First-principles data

crystal	symmetry	functional	shear modulus of a randomly oriented polycrystal [GPa]	Young's modulus of a randomly oriented polycrystal [GPa]	ν_iso	elastic stiffness coefficient c11 [GPa]	elastic stiffness coefficient c12 [GPa]	elastic stiffness coefficient c13 [GPa]	measured
rock-salt RbCl	Fm-3m	vdW-DF-cx	8.00	20.5	0.279	38.7	3.7	3.7	shear modulus 7.5 GPa (cubic, polycrystal, 293 K), Young's modulus 19 GPa (polycrystal, 298 K), Poisson's ratio 0.29 (cubic, 293 K, polycrystal average from single-crystal data), C11 36.53 GPa (300 K), C12 6.3 GPa (rocksalt)